DFT results

According to DFT-HSE06, a Si dangling bond (backed by two Si and one Ge) with added OH near the interface of SiO2 on Si0.5Ge0.5(001) strained to Si (0.8 angstroms inside the Si0.5Ge0.5 from interface 2) (remark: one site in one model; shallow levels aren't counted; a lower structure may be missing; its depth differs with its charge) has a stable charge across the gap of Si0.5Ge0.5 of 0.00 e.